transition-state theory on HSE06-D3(BJ)//r²SCAN+rVV10 run on hydroxylated monoclinic HfO2(-111), with 2.3 terminal OH and 2.3 bridging OH per nm², reaction O-H* + HfCl4 → O-HfCl3* + HCl at a full inhibitor layer of butanethiol (bound by BuSH + OH* → C4H9S* + H2O; 3.8 per nm²), less one molecule per cell,, 1.31 nm² cell, gas at 10 Pa (remark: not checked against measurements; from a constrained structure, not a true saddle; with estimated vibrations) finished: log10 of the net rate per site in s⁻¹ at 150 °C, for this reaction in the absence of competing ones = 4.0, log10 of the net rate per site in s⁻¹ at 250 °C, for this reaction in the absence of competing ones = 4.1, log10 of the net rate per site in s⁻¹ at 350 °C, for this reaction in the absence of competing ones = 4.1
RPBE//r²SCAN+rVV10 run on bare TiN(100) surface, H2 adsorbed on a full inhibitor layer of benzenethiol (bound by PhSH → C6H5S* + ½ H2; 2.8 per nm²), 1.78 nm² surface unit cell (remark: r2SCAN+rVV10 missed its lab check on layers' densities and losses) finished: adsorption energy for molecular (undissociated) adsorption, negative if favorable = 0.08 eV